## alpha-aluminium oxide (R-3c, no. 167), Cl_{O}–V_{Al} pair, energetically preferred configuration in each charge state
DFT-r2SCAN results
remark: not checked against measurements
relaxation volume (charge -2, Fermi level at the valence band top): 11.1 Å³
relaxation volume (charge -2, Fermi level at the conduction band bottom): -4.8 Å³
slope of the formation energy with tensile biaxial strain in the (001) plane (charge -2, Fermi level at the valence band top): -413 meV/%
slope of the formation energy with tensile strain under uniaxial stress along [100] (charge -2, Fermi level at the valence band top, minimum over orientations): -186 meV/%
slope of the formation energy with tensile strain under uniaxial stress along [100] (charge -2, Fermi level at the valence band top, maximum over orientations): -69 meV/%

## ordered Hf0.5Zr0.5O2 (Pc, no. 7), Y_{Hf}–V_{O} pair, ordered alloy, ground-state structure in each charge state
DFT-HSE06 results
remark: not checked against measurements
relaxation volume (charge -1, Fermi level at the valence band top): 5.0 Å³
relaxation volume (charge -1, Fermi level at the conduction band bottom): 3.3 Å³
slope of the formation energy with tensile biaxial strain in the (001) plane (charge -1, Fermi level at the valence band top): -99 meV/%
slope of the formation energy with tensile strain under uniaxial stress along [100] (charge -1, Fermi level at the valence band top): 1 meV/%

## zincblende boron monoarsenide, Hf_{i} defect, most stable configuration on the diffusion path
DFT-r2SCAN results
remark: not checked against measurements
relaxation volume (charge 0): 27.8 Å³

## quartz (silicon dioxide) (P3221, no. 154), S_{O}–O_{i} pair, energetically preferred configuration in each charge state
DD-r2SCAN results
remark: not checked against measurements
relaxation volume (charge 0): 40.7 Å³
slope of the formation energy with tensile biaxial strain in the (001) plane (charge 0): -143 meV/%
slope of the formation energy with tensile strain under uniaxial stress along [100] (charge 0, minimum over orientations): -68 meV/%
slope of the formation energy with tensile strain under uniaxial stress along [100] (charge 0, maximum over orientations): -57 meV/%

## A-lanthanum(III) oxide, Al_{La}–N_{O} pair, energetically preferred configuration in each charge state
DD-r2SCAN results
remark: not checked against measurements
relaxation volume (charge +4, Fermi level at the valence band top): 8.7 Å³
relaxation volume (charge +4, Fermi level at the conduction band bottom): 10.7 Å³

## ferroelectric orthorhombic hafnium dioxide, Si_{Hf}–Ta_{Hf} pair, energetically preferred configuration in each charge state
DFT-r2SCAN results
remark: not checked against measurements
relaxation volume (charge -2, Fermi level at the valence band top): 5.6 Å³
relaxation volume (charge -2, Fermi level at the conduction band bottom): 2.0 Å³

## wurtzite gallium(III) nitride (P63mc, no. 186), Cd_{Ga}–S_{N} pair, energetically preferred configuration in each charge state
HSEsol results
remark: not checked against measurements
relaxation volume (charge 0): 19.2 Å³
slope of the formation energy with tensile biaxial strain in the (001) plane (charge 0): -363 meV/%
slope of the formation energy with tensile strain under uniaxial stress along [100] (charge 0, minimum over orientations): -143 meV/%
slope of the formation energy with tensile strain under uniaxial stress along [100] (charge 0, maximum over orientations): -111 meV/%

## zincblende gallium(III) arsenide, Zn_{i} defect, most stable configuration on the diffusion path
DFT-r2SCAN results
remark: a rival form or path lies close; this method missed its lab check
relaxation volume (charge 0): 17.8 Å³

## ZrB2 (P6/mmm), F trapped at a vacancy of Zr, F next to 1 B
DFT-r2SCAN results
remark: rough, from a coarse k-mesh
relaxation volume: 0.9 Å³

## wurtzite AlN (P63mc), B on Al's site next to Hf on Al's site, in its lowest form at each charge
DFT-HSE06 results
remark: the spin is unsure; not checked against measurements
relaxation volume (charge -1, Fermi level at the valence band top): 5.4 Å³
relaxation volume (charge -1, Fermi level at the conduction band bottom): -1.6 Å³
slope of the formation energy with tensile biaxial strain in the (001) plane (charge -1, Fermi level at the valence band top): -274 meV/%
slope of the formation energy with tensile strain under uniaxial stress along [100] (charge -1, Fermi level at the valence band top, minimum over orientations): -144 meV/%
slope of the formation energy with tensile strain under uniaxial stress along [100] (charge -1, Fermi level at the valence band top, maximum over orientations): -36 meV/%

## 3C-carborundum (F-43m, no. 216), V_{Si}–H_{i} pair, energetically preferred configuration in each charge state
DFT-r2SCAN results
remark: the spin is unsure; not checked against measurements
relaxation volume (charge 0): 3.8 Å³
slope of the formation energy with tensile biaxial strain in the (001) plane (charge 0, minimum over orientations): -88 meV/%
slope of the formation energy with tensile biaxial strain in the (001) plane (charge 0, maximum over orientations): -66 meV/%
slope of the formation energy with tensile strain under uniaxial stress along [110] (charge 0, minimum over orientations): -47 meV/%
slope of the formation energy with tensile strain under uniaxial stress along [110] (charge 0, maximum over orientations): -26 meV/%

## diamond-cubic Ge (Fd-3m), Cd on Ge's site, in its lowest form at each charge
DFT-HSE06 results
relaxation volume (charge -1, Fermi level at the valence band top): 11.6 Å³
relaxation volume (charge -1, Fermi level at the conduction band bottom): 3.5 Å³
slope of the formation energy with tensile biaxial strain in the (001) plane (charge -1, Fermi level at the valence band top): -68 meV/%
slope of the formation energy with tensile strain under uniaxial stress along [110] (charge -1, Fermi level at the valence band top, minimum over orientations): -58 meV/%
slope of the formation energy with tensile strain under uniaxial stress along [110] (charge -1, Fermi level at the valence band top, maximum over orientations): -9 meV/%

## β-gallia (C2/m, no. 12), Be_{Ga}–Si_{Ga} pair, energetically preferred configuration in each charge state
DFT-HSE06 results
remark: not checked against measurements
relaxation volume (charge 0): -12.5 Å³
slope of the formation energy with tensile biaxial strain in the (001) plane (charge 0): 176 meV/%
slope of the formation energy with tensile strain under uniaxial stress along [100] (charge 0): 14 meV/%

## cubic indium(III) phosphide (F-43m, no. 216), Cd_{In}–V_{P} pair, energetically preferred configuration in each charge state
DD-r2SCAN results
relaxation volume (charge +2, Fermi level at the valence band top): 22.7 Å³
relaxation volume (charge +2, Fermi level at the conduction band bottom): 50.8 Å³
slope of the formation energy with tensile biaxial strain in the (001) plane (charge +2, Fermi level at the valence band top): -92 meV/%
slope of the formation energy with tensile strain under uniaxial stress along [110] (charge +2, Fermi level at the valence band top, minimum over orientations): -54 meV/%
slope of the formation energy with tensile strain under uniaxial stress along [110] (charge +2, Fermi level at the valence band top, maximum over orientations): -36 meV/%

## HfSiO4 (hafnium orthosilicate) (I41/amd, no. 141), Ru_{i} defect, most stable configuration on the diffusion path
DFT-r2SCAN results
remark: not checked against measurements
relaxation volume (charge +1, Fermi level at the valence band top): 9.3 Å³
relaxation volume (charge +1, Fermi level at the conduction band bottom): 13.3 Å³

## elemental silicon-I, Au_{Si}–F_{i} pair, energetically preferred configuration in each charge state
DD-r2SCAN results
relaxation volume (charge -1, Fermi level at the valence band top): 15.6 Å³
relaxation volume (charge -1, Fermi level at the conduction band bottom): 18.4 Å³
slope of the formation energy with tensile biaxial strain in the (001) plane (charge -1, Fermi level at the valence band top, minimum over orientations): -125 meV/%
slope of the formation energy with tensile biaxial strain in the (001) plane (charge -1, Fermi level at the valence band top, maximum over orientations): -121 meV/%
slope of the formation energy with tensile strain under uniaxial stress along [110] (charge -1, Fermi level at the valence band top, minimum over orientations): -123 meV/%
slope of the formation energy with tensile strain under uniaxial stress along [110] (charge -1, Fermi level at the valence band top, maximum over orientations): 10 meV/%

## CuAu-type In0.5Ga0.5As, Ga-site vanadium, ordered alloy, ground-state structure in each charge state
DD-r2SCAN results
remark: not checked against measurements
relaxation volume (charge 0): 1.5 Å³
slope of the formation energy with tensile biaxial strain in the (001) plane (charge 0): -21 meV/%
slope of the formation energy with tensile strain under uniaxial stress along [100] of the tetragonal cell (charge 0): -10 meV/%

## beta-trisilicon tetranitride, C_{Si}–Ti_{Si} pair, energetically preferred configuration in each charge state
DFT-r2SCAN results
remark: not checked against measurements
relaxation volume (charge +1, Fermi level at the valence band top): 2.2 Å³
relaxation volume (charge +1, Fermi level at the conduction band bottom): 4.5 Å³

## B3 aluminium arsenide, In_{i} defect, most stable configuration on the diffusion path
DFT-PBEsol results
remark: a rival form or path lies close; not checked against measurements
relaxation volume (charge +3, Fermi level at the valence band top): 25.7 Å³
relaxation volume (charge +3, Fermi level at the conduction band bottom): 14.5 Å³

## hexagonal germanium oxide, Al_{Ge}–Y_{Ge} pair, energetically preferred configuration in each charge state
DFT-r2SCAN results
remark: not checked against measurements
relaxation volume (charge -1, Fermi level at the valence band top): 20.6 Å³
relaxation volume (charge -1, Fermi level at the conduction band bottom): 14.0 Å³

## cubic indium sesquioxide, W_{In}–O_{i} pair, energetically preferred configuration in each charge state
DD-r2SCAN results
remark: not checked against measurements
relaxation volume (charge +3, Fermi level at the valence band top): 6.9 Å³
relaxation volume (charge +3, Fermi level at the conduction band bottom): 24.0 Å³
slope of the formation energy with tensile biaxial strain in the (001) plane (charge +3, Fermi level at the valence band top, minimum over orientations): -106 meV/%
slope of the formation energy with tensile biaxial strain in the (001) plane (charge +3, Fermi level at the valence band top, maximum over orientations): -45 meV/%
slope of the formation energy with tensile strain under uniaxial stress along [110] (charge +3, Fermi level at the valence band top, minimum over orientations): -63 meV/%
slope of the formation energy with tensile strain under uniaxial stress along [110] (charge +3, Fermi level at the valence band top, maximum over orientations): 0 meV/%

## fluorite calcium difluoride, La_{Ca}–Na_{Ca} pair, energetically preferred configuration in each charge state
DFT-HSE06 results
remark: not checked against measurements
relaxation volume (charge +1, Fermi level at the valence band top): 12.9 Å³
relaxation volume (charge +1, Fermi level at the conduction band bottom): 25.1 Å³

## monoclinic zirconium oxide (P21/c, no. 14), Mg_{Zr}–Ta_{Zr} pair, energetically preferred configuration in each charge state
DFT-r2SCAN results
remark: not checked against measurements
relaxation volume (charge -2, Fermi level at the valence band top): -0.7 Å³
relaxation volume (charge -2, Fermi level at the conduction band bottom): -1.0 Å³

## wurtzite zinc(II) oxide, Ag_{Zn}–Al_{Zn} pair, energetically preferred configuration in each charge state
DFT-HSE06 results
remark: not checked against measurements
relaxation volume (charge 0): 3.9 Å³
slope of the formation energy with tensile biaxial strain in the (001) plane (charge 0): -45 meV/%
slope of the formation energy with tensile strain under uniaxial stress along [100] (charge 0, minimum over orientations): -24 meV/%
slope of the formation energy with tensile strain under uniaxial stress along [100] (charge 0, maximum over orientations): -6 meV/%

## rutile stannic oxide, Al_{Sn}–Sb_{Sn} pair, energetically preferred configuration in each charge state
HSEsol results
remark: not checked against measurements
relaxation volume (charge 0): -10.3 Å³
slope of the formation energy with tensile biaxial strain in the (001) plane (charge 0): 126 meV/%
slope of the formation energy with tensile strain under uniaxial stress along [100] (charge 0): 25 meV/%

## bcc tantalum metal, Hf_{Ta} defect
RPBE results
remark: the same calculation in PBEsol missed its lab check
relaxation volume: 3.7 Å³
slope of the formation energy with tensile biaxial strain in the (110) plane: -42 meV/%
slope of the formation energy with tensile strain under uniaxial stress along [100]: -10 meV/%

## zinc-blende GaP (F-43m), interstitial vanadium (V, which isn't a vacancy), in the lowest form on its migration path
DFT-PBEsol results
remark: not checked against measurements
relaxation volume (charge 0): 7.1 Å³

## cubic scandium(III) oxide, Zr_{Sc}–V_{O} pair, energetically preferred configuration in each charge state
DFT-HSE06 results
remark: not checked against measurements
relaxation volume (charge 0): 1.8 Å³

## ZnTe (zinc telluride) (F-43m, no. 216), V_{Zn} defect, energetically preferred configuration in each charge state
DFT-HSE06 results
remark: the spin is unsure; not checked against measurements
relaxation volume (charge 0): 1.1 Å³
slope of the formation energy with tensile biaxial strain in the (001) plane (charge 0, minimum over orientations): -34 meV/%
slope of the formation energy with tensile biaxial strain in the (001) plane (charge 0, maximum over orientations): 58 meV/%
slope of the formation energy with tensile strain under uniaxial stress along [110] (charge 0, minimum over orientations): -16 meV/%
slope of the formation energy with tensile strain under uniaxial stress along [110] (charge 0, maximum over orientations): 54 meV/%

## Ni2Al3 (P-3m1, no. 164), V_Al–Ar complex, lowest of the distinct Al sites, coordination of Ar: 5 Al + 2 Ni, host Ni atoms moved off lattice positions
DFT-r2SCAN results
remark: rough, from a coarse k-mesh
relaxation volume: 9.8 Å³

## C (carbon) (Fd-3m, no. 227), S_{C}–C_{i} pair, energetically preferred configuration in each charge state
DFT-r2SCAN results
relaxation volume (charge +2, Fermi level at the valence band top): 17.1 Å³
relaxation volume (charge +2, Fermi level at the conduction band bottom): 18.7 Å³
slope of the formation energy with tensile biaxial strain in the (001) plane (charge +2, Fermi level at the valence band top, minimum over orientations): -1101 meV/%
slope of the formation energy with tensile biaxial strain in the (001) plane (charge +2, Fermi level at the valence band top, maximum over orientations): -614 meV/%
slope of the formation energy with tensile strain under uniaxial stress along [110] (charge +2, Fermi level at the valence band top, minimum over orientations): -597 meV/%
slope of the formation energy with tensile strain under uniaxial stress along [110] (charge +2, Fermi level at the valence band top, maximum over orientations): -280 meV/%